Computed values

Formula; Symmetry; Case; Method; Electron work function [eV]
Ag2Cu3(100) slab; P4/mmm, tetragonal; film 4.2 angstroms in thickness; HISS; 4.17